[PBE0-D3(BJ)//ωB97X-D3(BJ)] gas-phase DI process e⁻ + InCl₂(OH) → 2e⁻ + InCl₂⁺ + OH (remark: not checked against measurements): minimum energy thermochemically required for the reaction at 0 K = 11.45 eV
[PBE0-D3(BJ)//ωB97X-D3(BJ)] gas-phase dissociative electron attachment e⁻ + GaMe3(PH3) → GaMe2(PH3) + CH3⁻ (remark: not checked against measurements): minimum energy thermochemically required for the reaction at 0 K = 3.17 eV
[PBE0-D3(BJ)//ωB97X-D3(BJ)] gas-phase dissociative ionization e⁻ + GaH(OMe) → GaH + OCH3⁺ (rearranged) + 2 e⁻ (remark: not checked against measurements): minimum energy thermochemically required for the reaction at 0 K = 9.62 eV
[B2GP-PLYP-D3(BJ)//ωB97X-D3(BJ)] dissociative electron ionisation of an isolated NbCl₅(NH₃) molecule into NbCl₄(NH₃)⁺, atomic chlorine and 2 outgoing electrons (remark: not checked against measurements): minimum energy thermochemically required for the reaction at 0 K = 10.28 eV
[ωB97M-V//ωB97X-D3(BJ)] gas-phase dissociative electron attachment e⁻ + MoO(OMe) → Mo(OMe)⁻ + O (remark: not checked against measurements): minimum energy thermochemically required for the reaction at 0 K = 5.87 eV
[ωB97M-V//ωB97X-D3(BJ)] the gas-phase dissociative ionization e⁻ + HfF2(NMe2) → HfF(NMe2)⁺ + F + 2 e⁻ (remark: not checked against measurements): minimum energy thermochemically required for the reaction at 0 K = 13.28 eV
[B2GP-PLYP-D3(BJ)//ωB97X-D3(BJ)] WI₅⁻ + I dissociation channel of electron attachment to an isolated WI₆ molecule (remark: not checked against measurements; the neutral has a lower form): minimum energy thermochemically required for the reaction at 0 K = -2.17 eV
[B2GP-PLYP-D3(BJ)//ωB97X-D3(BJ)] gas-phase electron-impact dissociative ionization RhH(CO)₂ + e⁻ → CO⁺ + RhH(CO) + 2e⁻ (remark: not checked against measurements): minimum energy thermochemically required for the reaction at 0 K = 15.74 eV